First-principles data

Crystal & Symmetry & Method & Result \\
\hline
RbCH$_{4}$ & Pnma, no. 62 & r²SCAN+rVV10 & ρλ product along the least favorable axis 452 ×10⁻¹⁶ Ω m² \\
Y$_{2}$RhPtAl$_{4}$ & Amm2, no. 38 & r²SCAN & ρλ product along the least favorable axis 22.4 ×10⁻¹⁶ Ω m² \\
Au8Ga2Sn & C2/m & r²SCAN & ρλ product along the least favorable axis 14.0 ×10⁻¹⁶ Ω m² \\
tungsten diphosphide & C2/m, no. 12 & r²SCAN & ρλ product along the least favorable axis 44.2 ×10⁻¹⁶ Ω m² \\
Yb2O2Se & P-3m1 & r²SCAN & ρλ product along the least favorable axis 53.8 ×10⁻¹⁶ Ω m²; transport spin polarisation 4 % \\
TiMnGa$_{5}$ & P4/mmm, no. 123 & r²SCAN & ρλ product along the least favorable axis 30.6 ×10⁻¹⁶ Ω m² \\
CrRh$_{2}$Zn & P4/mmm, no. 123 & r²SCAN & ρλ product along the least favorable axis 46.0 ×10⁻¹⁶ Ω m² \\
VPd$_{6}$Ag & P4/mmm, no. 123 & r²SCAN & ρλ product along the least favorable axis 20.8 ×10⁻¹⁶ Ω m² \\
NiRhSn$_{2}$ & Pmc2$_{1}$, no. 26 & r²SCAN & ρλ product along the least favorable axis 28.0 ×10⁻¹⁶ Ω m² \\
Fe$_{2}$Co$_{7}$Ni & C2/m, no. 12 & r²SCAN & ρλ product along the least favorable axis 11.4 ×10⁻¹⁶ Ω m²; transport spin polarisation 73 % \\
MnAsS & Pmn2$_{1}$, no. 31 & r²SCAN & ρλ product along the least favorable axis 39.2 ×10⁻¹⁶ Ω m² \\
MnCoGe & P3m1, no. 156 & r²SCAN & ρλ product along the least favorable axis 121 ×10⁻¹⁶ Ω m² \\
Y$_{3}$P$_{2}$Se & P-3m1, no. 164 & r²SCAN & ρλ product along the least favorable axis 56.7 ×10⁻¹⁶ Ω m² \\
Ta$_{4}$GeP & P4/mcc, no. 124 & r²SCAN & ρλ product along the least favorable axis 21.4 ×10⁻¹⁶ Ω m² \\
Ag$_{2}$InGa$_{3}$ & R-3m, no. 166 & r²SCAN & ρλ product along the least favorable axis 14.9 ×10⁻¹⁶ Ω m² \\
Sc$_{6}$RuZn$_{3}$ & P2$_{1}$/m, no. 11 & r²SCAN & ρλ product along the least favorable axis 89.9 ×10⁻¹⁶ Ω m² \\
Ti$_{3}$Mn & Immm, no. 71 & r²SCAN & ρλ product along the least favorable axis 17.2 ×10⁻¹⁶ Ω m² \\
YIn$_{2}$ & I4$_{1}$/amd, no. 141 & r²SCAN & ρλ product along the least favorable axis 41.2 ×10⁻¹⁶ Ω m² \\
La$_{2}$MgGa$_{6}$ & P-3m1, no. 164 & r²SCAN & ρλ product along the least favorable axis 36.7 ×10⁻¹⁶ Ω m² \\
FeCoRh$_{2}$ & P4/mmm, no. 123 & r²SCAN & ρλ product along the least favorable axis 10.5 ×10⁻¹⁶ Ω m²; transport spin polarisation 35 % \\
ZrPdPtZn & I-4m2, no. 119 & r²SCAN & ρλ product along the least favorable axis 65.2 ×10⁻¹⁶ Ω m² \\
Sc2Mg3Au2Zn & P-4m2 & r²SCAN & ρλ product along the least favorable axis 19.4 ×10⁻¹⁶ Ω m² \\
CaY3Sb4 & P2/c & r²SCAN+rVV10 & ρλ product along the least favorable axis 51.6 ×10⁻¹⁶ Ω m² \\
Ag$_{6}$AlSn & P4/mmm, no. 123 & r²SCAN & ρλ product along the least favorable axis 10.5 ×10⁻¹⁶ Ω m² \\